Computed values

gaseous Pt(OH)(Me-amd)⁻ (doublet, rearranged, anion of: (N,N'-dimethylacetamidinato)(hydroxo)platinum) was studied in ωB97X-D3(BJ), where its Hirshfeld charge on the Pt atom equals -0.05 e and its Hirshfeld spin population on the Pt atom equals 0.71.